Simulation summary

1. bare Co(0001), surface Co atom (bonded to H and 9 Co; level with the adsorbate-free surface's top heavy atom; one of 2 alike) beside reacted MeSH (split into CH3S (on Co) and H (on Co)), coverage 1.19 per nm²: r²SCAN ΔSCF on r²SCAN+rVV10 geometries (remark: its lab check passed, but had no case like this; its calibration, in a metal, may not carry over; other products may be lower; about the mean of a spin-split line) cobalt 2p3/2 electron binding energy below the Fermi level after calibration against a single experimental peak 778.39 eV
2. bare CoSi2(111), ending in a Si-Co-Si trilayer, surface Co atom (bonded to 7 Si, and to Hf of the adsorbate; 0.5 Å below the adsorbate-free surface's top heavy atom) beside intact adsorbed HfCl4, coverage 0.91 per nm²: r²SCAN ΔSCF on r²SCAN+rVV10 geometries (remark: its lab check passed, but had no case like this; its calibration, in a metal, may not carry over; at best metastable, as a reacted form is lower) cobalt 2p3/2 electron binding energy below the Fermi level after calibration against a single experimental peak 778.73 eV